First-principles data

Formula  Space group  Theory  Harmonic mean of the directional hole effective masses [mₑ]  experimental value
zinc-blende GaP  F$\bar{4}$3m, no. 216  PBE+D3  0.199  hole mass 0.5 m_e (298 K)